When BaBi3O4SeBr (P4/nmm) is calculated with r2SCAN, the total magnetic moment per atom is 0.00 μ_B/atom.
When CuPt2TiO7 (P-1) is calculated with HSE06 (remark: the magnetic order is undecided), the total magnetic moment per atom is 0.00 μ_B/atom.
When MgBe3Te4 (P-43m) is calculated with r2SCAN+rVV10, the total magnetic moment per atom is 0.00 μ_B/atom.
When CdPtTe2Cl2 (P-3m1) is calculated with r2SCAN+rVV10, the total magnetic moment per atom is 0.00 μ_B/atom.
We ran r2SCAN on Co7ZnB4 (Amm2) (remark: the magnetic order is undecided) and found that its total magnetic moment per atom is 0.00 μ_B/atom.
We ran r2SCAN+D4 on Li3Se4 (C2/m) and found that its total magnetic moment per atom is 0.00 μ_B/atom.
When NaSc5Ni4Bi4Te2 (P3m1) is calculated with r2SCAN, the total magnetic moment per atom is 0.00 μ_B/atom.
When stannite-type Cu2HgSnTe4 is calculated with r2SCAN, the total magnetic moment per atom is 0.00 μ_B/atom.